Calculated properties

When a (110)-oriented film of zirconium disilicide (ZrSi2) (thickness of about 7 Å, with substitution of the outermost Zr by Ta) is calculated with r²SCAN, the density of states within about 0.2 eV of the Fermi energy is 0.516 states/eV per atom. We ran GGA-PBE on a (10-10)-oriented surface of alpha-tantalum hemicarbide (10.7 Å thick film) and found that its density of states within about 0.2 eV of the Fermi energy is 0.669 states/eV per atom. We ran GGA-PBEsol on a (010)-oriented surface of Ta5NbC3N3 (space group #38) (13.6 Å thick film) and found that its density of states within about 0.2 eV of the Fermi energy is 0.345 states/eV per atom. We ran r²SCAN on the (100) surface of YNi2Si2 (space group I4/mmm) (7.9 Å film) and found that its density of states within about 0.2 eV of the Fermi energy is 0.628 states/eV per atom. We ran GGA-PBEsol on KTiPBr (space group R3m) and found that its density of states within about 0.2 eV of the Fermi energy is 0.502 states/eV per atom, its ⟨vF⟩ is 0.967 10⁵ m/s, its near-EF spin polarization is 90.88 % and its largest atomic spin magnetic moment is 0.670 μ_B. We ran r²SCAN on a (010)-oriented surface of WNb (space group #65) (13.7 Å thick film) and found that its density of states within about 0.2 eV of the Fermi energy is 0.763 states/eV per atom. When TiNbSi4 (space group Amm2) is calculated with GGA-PBE, the density of states within about 0.2 eV of the Fermi energy is 0.416 states/eV per atom. We ran WC on a (10-10)-oriented surface of HfZr2N3 (space group #164) (5.6 Å thick film) and found that its density of states within about 0.2 eV of the Fermi energy is 0.477 states/eV per atom. When a (110)-oriented surface of CoAuAgGa (space group #99) (6.1 Å thick film) is calculated with vdW-DF-C09, the density of states within about 0.2 eV of the Fermi energy is 0.709 states/eV per atom. We ran revPBE on a (010)-oriented surface of Co3NiSi2 (space group #11) (3.7 Å thick film) and found that its density of states within about 0.2 eV of the Fermi energy is 1.540 states/eV per atom. We ran GGA-PBE on a (110)-oriented surface of MnZn (space group #221) (8.3 Å thick film) and found that its density of states within about 0.2 eV of the Fermi energy is 0.901 states/eV per atom, its near-EF spin polarization is -59.45 % and its largest atomic spin magnetic moment is 3.257 μ_B. We ran rVV10 on a (001)-oriented film of palladium diarsenide (PdAs2) (thickness of about 9 Å, with substitution of the outermost As by Bi) and found that its density of states within about 0.2 eV of the Fermi energy is 0.508 states/eV per atom.